Calculations on Tl4ICl3 (Cm) with r2SCAN+rVV10 yield an enthalpy of formation of -1.10 eV/atom.

With LDA, we obtain for Mo3TaTi2 (P4mm) an enthalpy of formation of -0.13 eV/atom.

With WC, we obtain for CuCNTe (P63mc) an enthalpy of formation of 0.38 eV/atom.

Calculations on CsRbLi2Br2Cl2 (Amm2) with PBEsol yield an enthalpy of formation of -1.84 eV/atom.

Calculations on A15 Nb3Te with PBEsol yield an enthalpy of formation of -0.24 eV/atom.

With rev-vdW-DF2, we obtain for GaIn3N4 (P-4m2) (remark: doubtful: it includes the strain energy of another functional's geometry) an enthalpy of formation of -0.12 eV/atom.

Calculations on Pd2La2PNO2 (P4mm) with optPBE-vdW yield an enthalpy of formation of -1.70 eV/atom.

Calculations on AlGa4N2Sb3 (R3m) with PBEsol yield an enthalpy of formation of 0.15 eV/atom.

Calculations on PbSn2Ge3Te6 (P1) with SevenNet-l3i5 (machine-learned potential) yield an enthalpy of formation of -0.20 eV/atom.

Calculations on GaAlSTe2 (Cc) with PBEsol yield an enthalpy of formation of -0.48 eV/atom.

Calculations on Al3InP4 (P3m1) with SG4 yield an enthalpy of formation of -0.39 eV/atom.

Calculations on Ta3V3Se4 (Amm2) with PET-OMAD-S (machine-learned potential) (remark: doubtful: it includes the strain energy of another functional's geometry) yield an enthalpy of formation of -0.56 eV/atom.

Calculations on Zn4HgTe4S (I-4) with PET-MAD-S 1.6 (machine-learned potential) yield an enthalpy of formation of -0.57 eV/atom.

Calculations on BiRa4P3H4 (R3m) with PBEsol yield an enthalpy of formation of -0.57 eV/atom.

Calculations on Co2MnY2 (Immm) with r2SCAN (remark: doubtful) yield an enthalpy of formation of -0.10 eV/atom.

Calculations on NbTaHf2C4 (I4/mmm) with RPA@r2SCAN yield an enthalpy of formation of -0.88 eV/atom.